Calculated properties

formula	symmetry	case	method	remark	result
ordered ZnZr0.5Ti0.5N2	Pmc21	-	r²SCAN, of the electrons alone, at long wavelengths	-	Δn 0.123; refractive index 2.634
Hg2GeTe4	I-4	-	r²SCAN+rVV10	-	bulk modulus K 33 GPa
LiRu7N	Amm2	-	DFT-r2SCAN	-	calculated density 10.75 g/cc; energy above the convex hull of competing phases 63 meV per atom; cohesive energy of the solid 5.65 eV atom⁻¹; DOS at E_F 0.71 per eV per atom
W5Mo	Cmmm	-	r²SCAN, intrinsic part, bands filled at 300 K	-	r2SCAN spin Hall conductivity with spin polarization parallel to the spin current 67 ħ/e S/cm; r2SCAN SHC -722 ħ/e S/cm
γ-Ca3(PO4)2	-	(11-26)-oriented surface	DFT-r2SCAN	-	surface energy σ 0.84 J/m²
famatinite-type In0.25Ga0.75N	-	temperature: 300, mass of: In, mass: 69.7	Boltzmann equation in the hybrid HSE06, with In's mass set to 69.7	-	average lattice thermal conductivity at 300 K from the Boltzmann transport equation (HSE06, mass of one element changed) 128.84 W m-1 K-1; largest eigenvalue of the κ_l tensor at 300 K (Peierls–Boltzmann equation, HSE06, mass of one species rescaled) 131.34 W m-1 K-1; smallest eigenvalue of κ_lat (HSE06, phonon BTE, T = 300 K, one element's mass altered) 123.86 W m-1 K-1; κ_L,max/κ_L,min at 300 K (HSE06 phonon BTE, mass of one element altered) 1.06; average isotopically pure lattice thermal conductivity at 300 K (BTE, HSE06, atomic mass of one element changed) 151.88 W m-1 K-1; average fractional linewidth Γ/ω at T = 300 K from the HSE06 phonon BTE with a fictitious mass for one atomic species 0.20 %
Bi2OSe2	P4/nmm	-	optB86b-vdW	-	formation enthalpy -0.70 eV atom⁻¹
SmRhIn	P-62m	-	r²SCAN, for the best-conducting or the mean polarisation	above a zero of ε1 at 1.46 eV that is too damped to count	lowest plasmon energy (best-conducting or mean polarization) 13.00 eV
Ca11Fe2N10	Cm	-	DFT-r2SCAN	the magnetic order is undecided	magnetic moment 0.00 μB per atom
Mg3Nb6O11	P-3m1	-	DFT-r2SCAN	-	formation enthalpy -2.68 eV atom⁻¹
Tb12P3Se10	R-3m	-	DFT-r2SCAN	-	formation enthalpy -2.07 eV atom⁻¹
AlReO4	I-4m2	(211)-oriented surface	DFT-r2SCAN	-	surface energy σ 0.97 J/m²